{"compound": "SrGeO₃", "space_group": "No. 221", "method": "r2SCAN", "remark": "or more", "minimum energy separation to the next conduction band for states near the CBM [eV]": 5.00, "CB to CB+1 separation ΔE at the CBM k-point [eV]": 5.00}
{"compound": "La₅AlSi₂O₁₃", "space_group": "No. 6", "method": "MPB, on r2SCAN with the gap of HSE06", "min. wavelength for anomalous dispersion (negative β_2) in a waveguide [nm]": 565}
{"compound": "Mg2GaSbN4", "space_group": "Pmn21", "method": "HSE06", "calculated direct gap E_g^dir [eV]": 2.70, "D_calc [g/cm^3]": 4.81, "decomposition energy (negative if stable) [meV/atom]": 30}
{"compound": "YAlGeO₅ (211) surface", "space_group": "No. 55", "method": "r2SCAN", "E_surf [J/m2]": 1.5}
{"compound": "Y₆IrO₁₂", "space_group": "No. 148", "method": "r2SCAN", "remark": "the magnetic order is undecided", "highest magnetic moment on any atom [μ_B]": 1.24, "volume magnetization μ_0M [T]": 0.14, "energy of the lowest non-ferromagnetic order relative to the ferromagnetic state [meV per magnetic atom]": -2}
{"compound": "Cu₂ZnSiTeS₃", "space_group": "No. 8", "method": "r2SCAN", "ΔE_f [eV per atom]": -0.5}
{"compound": "LiBeAs", "space_group": "P4/nmm", "method": "rev-vdW-DF2", "D_calc [g/cm^3]": 3.51, "decomposition energy (negative if stable) [meV/atom]": -100, "experiment": "density = 3.41 g/cm³ (ZrSiS type, single crystal)"}
{"compound": "In₂Ge₂O₇", "space_group": "No. 227", "method": "r2SCAN", "largest eigenvalue of κ_lat (r2SCAN, phonon BTE, T = 300 K) [W/(m·K)]": 2.62}
{"compound": "Ba₂SiSe₄", "space_group": "No. 11", "method": "r2SCAN", "D_calc [g/cm^3]": 4.76, "decomposition energy (negative if stable) [meV/atom]": -81, "cohesive energy [eV per atom]": 4.40, "experiment": "density = 4.9 g/cm³ (monoclinic, calculated from X-ray cell)"}
{"compound": "Tc₈Co (100) surface", "space_group": "No. 139", "method": "r2SCAN", "E_surf [J/m2]": 2.8}
{"compound": "Bi₁₀Te₃", "space_group": "No. 166", "method": "r2SCAN", "ΔE_f [eV per atom]": 0.0}
{"compound": "YRhGe₂", "space_group": "No. 63", "method": "r2SCAN", "ratio of the second-largest to the largest principal plasma energy": 0.90, "solar absorptance of a flat surface [%]": 43, "visible light transmission (VLT) at 10 nm film thickness [%]": 35, "LSPR quality factor −ε′/ε″ (λ = 800 nm)": 0.209, "spectral reflectance at 800 nm [%]": 58, "variation of reflectance R with polarisation at 800 nm [points]": 19}
{"compound": "1T'-TaTe₂", "method": "r2SCAN+D4, for the best-conducting or the mean polarisation", "remark": "above a zero of ε1 at 1.55 eV that is too damped to count", "lowest plasmon energy (best-conducting or mean polarization) [eV]": 18.63}
{"compound": "FeCo", "space_group": "No. 166", "method": "r2SCAN", "magnetic moment [μB/atom]": 2.4, "experiment": "FeCo (Pm-3m): saturation moment per atom = 2.42 μB (ordered alloy)"}
{"compound": "Li₂HgSnTe₄", "space_group": "No. 121", "method": "AMSET without the carriers' screening of phonons (r2SCAN's bands fitted to HSE06's, with spin-orbit coupling)", "μ_h (AMSET, 600 K) [cm2/V·s]": 14, "maximum p-type power factor at 600 K from AMSET [μW/(cm K²)]": 8.7, "Seebeck coefficient calculated with AMSET at 600 K and a hole concentration of 10¹⁹ cm⁻³ [μV K⁻¹]": 375, "figure of merit zT at 600 K and optimal hole doping, using an assumed value of κ_l": 0.37, "AMSET-calculated p-type mobility at 600 K along the axis with the second-highest mobility [cm2/V·s]": 15, "1/τ_POP (holes, pure crystal, 600 K) [per ps]": 173.6}
{"compound": "epsilon-NiIn", "space_group": "No. 191", "method": "r2SCAN", "calculated band gap [eV]": 0.0}
{"compound": "BaSrPb₂O₆", "space_group": "No. 31", "method": "r2SCAN", "shear modulus G [GPa]": 55, "Young's modulus E [GPa]": 144}
{"compound": "K₆MgO₄", "space_group": "No. 186", "method": "r2SCAN+rVV10", "shear modulus G [GPa]": 21, "Young's modulus E [GPa]": 54}
{"compound": "Sr₇HfN₆", "space_group": "No. 60", "method": "HSE06, with r2SCAN's spin-orbit correction", "calculated photodiode band gap [eV]": 2.04}
{"compound": "BiAl(BO₃)₂", "space_group": "No. 5", "method": "r2SCAN", "maximum thickness-mode coupling k_t² for longitudinal bulk acoustic waves [%]": 26.1, "highest longitudinal piezoelectric stress constant [C m⁻²]": 1.22, "maximum e31,f [C m⁻²]": 0.96, "(e31,f²/ε)_max [GPa]": 13.0, "largest squared coupling factor of the thickness-shear mode [%]": 26.4, "piezoelectric sensing figure of merit of a clamped film [GV/m]": 13.65}
{"compound": "Sc3NbP2", "space_group": "Pmc21", "system": "(021) surface", "method": "r2SCAN", "E_surf [J/m2]": 1.5}
{"compound": "Nb₂Ge", "space_group": "No. 140", "method": "r2SCAN", "shear modulus G [GPa]": 94, "Young's modulus E [GPa]": 242}
{"compound": "ScAlCO", "space_group": "P63mc", "method": "HSE06", "calculated band gap [eV]": 2.2}
{"compound": "BaMg₂Cl₆", "space_group": "No. 162", "method": "r2SCAN", "shear modulus G [GPa]": 13, "Young's modulus E [GPa]": 35}